Computed values

Compound; Case; Method; Remark; Activation barrier for a jump into an adjacent vacant Nb site [eV]
Be atom occupying an Nb site in amorphous NbN; avg. over sites; PBEsol on r²SCAN geometries; "not checked against measurements; a learned potential made the glass; some hops end in hardly any well; sites were chosen for an easy hop of the host's atom"; 0.83
B atom occupying an Nb site in amorphous NbN; avg. over sites; PBEsol on r²SCAN geometries; "not checked against measurements; a learned potential made the glass; sites were chosen for an easy hop of the host's atom"; 1.21
P on Nb's site in amorphous NbN; mean over sites; PBEsol on r²SCAN geometries; "not checked against measurements; a learned potential made the glass; some hops don't start from their lowest state; sites were chosen for an easy hop of the host's atom"; 0.74
Au atom occupying an Nb site in amorphous NbN; avg. over sites; PBEsol on r²SCAN geometries; "not checked against measurements; a learned potential made the glass; only 1 site gave a value; sites were chosen for an easy hop of the host's atom"; 0.20